First-principles data

1. Cu (Fm-3m, No. 225), complex of an interstitial B atom and a substitutional Cl_Cu defect, 108-site supercell: r2SCAN meta-GGA (remark: not checked against measurements; the lone B has another site of nearly the same energy; only an order of magnitude, with no vibrational entropy) log10 of the equilibrium pairing constant (the pairs' concentration over the product of the lone atoms', all per host atom, in dilute solution at 100 °C) 2.9, log10 of the equilibrium pairing constant (the pairs' concentration over the product of the lone atoms', all per host atom, in dilute solution at 400 °C) 2.1
2. Al (Fm-3m, No. 225), Cu_Al + B_i defect complex, 108-site supercell: RPBE on rescaled r²SCAN geometries (remark: not checked against measurements; takes r2SCAN's k-mesh correction, which is too large for this functional; may not be converged with the k-mesh; only an order of magnitude, with no vibrational entropy) log10 of the equilibrium pairing constant (the pairs' concentration over the product of the lone atoms', all per host atom, in dilute solution at 100 °C) 2.0, log10 of the equilibrium pairing constant (the pairs' concentration over the product of the lone atoms', all per host atom, in dilute solution at 400 °C) 1.8
3. CuAl2 (I4/mcm), Ti-Ti pair (Ti on Al's site), θ phase structure, 96-site supercell: RPBE on rescaled r²SCAN geometries (remark: not checked against measurements; may not be converged with the k-mesh; only an order of magnitude, with no vibrational entropy) log10 of the equilibrium pairing constant (the pairs' concentration over the product of the lone atoms', all per host atom, in dilute solution at 100 °C) 2.0, log10 of the equilibrium pairing constant (the pairs' concentration over the product of the lone atoms', all per host atom, in dilute solution at 400 °C) 1.4
4. Ir (Fm-3m, No. 225), Ti_Ir + C_i defect complex, 108-site supercell: r2SCAN meta-GGA (remark: not checked against measurements; the interaction reaches far, so further shells and periodic images may matter; only an order of magnitude, with no vibrational entropy) log10 of the equilibrium pairing constant (the pairs' concentration over the product of the lone atoms', all per host atom, in dilute solution at 100 °C) 5.0, log10 of the equilibrium pairing constant (the pairs' concentration over the product of the lone atoms', all per host atom, in dilute solution at 400 °C) 3.2